Simulation summary

We ran r2SCAN+rVV10//rev-vdW-DF2 on adsorbed SiH₂Cl₂ on Si-terminated NbSi₂(101̄2) (remark: the same calculation in rev-vdW-DF2 missed its lab check on binding energies; some starts fell apart, so it may be short-lived) and found that its harmonic free energy of adsorption at 10 Pa (200 °C) is 0.30 eV, its harmonic free energy of adsorption at 10 Pa (300 °C) is 0.56 eV and its harmonic free energy of adsorption at 10 Pa (400 °C) is 0.81 eV.

We ran HSE06 ΔSCF on r2SCAN geometries on the (Al_Si–Zn_Si) defect complex in Si (charge -1, atom: Zn with 3 Si at 2.32 to 2.33 Å and 1 Al at 2.75 Å, part of the defect) (remark: such values missed their lab check, which had only other elements; one k-point can split like atoms by about 0.3 eV) and found that its core-level Zn 2p binding-energy shift (relative to Zn on Si's site at charge -2) is 1.13 eV.

We ran r2SCAN on an O atom (bonded to 2 In and 2 Zn; 3.75 Å from the defect) at interstitial H (charge +1; as a hydroxyl; nearest metals Ga at 2.3 Å, Ga at 2.3 Å, Zn at 2.4 Å, Zn at 2.5 Å and In at 2.6 Å) in amorphous In-Ga-Zn oxide (In:Ga:Zn = 2:2:1) (remark: such values missed their lab check; a learned potential made the glass; includes a lasting rearrangement of the glass) and found that its quadrupole coupling C_Q of ¹⁷O is 3.74 MHz and its field-gradient asymmetry η is 0.54.

We ran transition-state theory on HSE06-D3(BJ)//r2SCAN+rVV10 on tricarbonyl(trimethylenemethane)ruthenium adsorbed on a full inhibitor layer of butanethiol (bound by BuSH + OH* → C4H9S* + H2O; 3.1 per nm²), less one molecule per cell, on a-Ta₂O₅ with an OH site density of 4.7 sites/nm² (1.27 nm² cell) (remark: not checked against measurements; one patch of a glass that a learned potential made; the slab has a lower form; with estimated vibrations) and found that its Arrhenius activation energy of molecular desorption (250 °C) is 0.98 eV, its log10 of the rate constant of molecular desorption in s⁻¹ (150 °C) is 5.8, its log10 of the rate constant of molecular desorption in s⁻¹ (250 °C) is 8.1 and its log10 of the rate constant of molecular desorption in s⁻¹ (350 °C) is 9.6.

When [VO₃(OH)]2- in aqueous media (tetrahedral, singlet) is calculated with ωB97M-V/SMD//B3LYP-D4 with no outer waters, the intrinsic atomic orbital charge on V is 1.36 e, the mean intrinsic atomic orbital charge per oxo ligand is -0.93 e, the intrinsic atomic orbital charge on the hydroxide ligand is -0.56 e and the intrinsic atomic orbital charge on the most positive H is 0.388 e.

When a tetragonal P42/nmc ZrO₂ supercell with substitutional Ge clustered on adjacent positions making up 12.5% of the cation sublattice (stress-free, Zr28Ge4O64 cell) is calculated with r2SCAN+rVV10 (remark: not checked against measurements), the mean optical permittivity is 4.99.

When oxygen vacancy with incorporated hydrogen near the interface between amorphous Al₂O₃ and the amorphous InGa₃Zn₂O₈ beneath it (0.4 Å into the amorphous Al2O3 from interface 2) is calculated with r2SCAN (remark: one site in one model; includes a wider rearrangement of the stack; not checked against measurements), the binding energy (positive if bound) relative to a free H atom (charge +1 before and after) is 3.85 eV.

We ran HSE06 on r2SCAN geometries on a Ga atom (bonded to 4 O; 2.46 Å from the defect) at interstitial H (charge +1; as a hydroxyl; nearest metals Zn at 2.3 Å, Ga at 2.5 Å, Zn at 2.6 Å, Ga at 2.7 Å and Zn at 3.4 Å) in amorphous InGaZnO4 (remark: such values missed their lab check; a learned potential made the glass) and found that its quadrupole coupling C_Q of ⁷¹Ga is 12.0 MHz.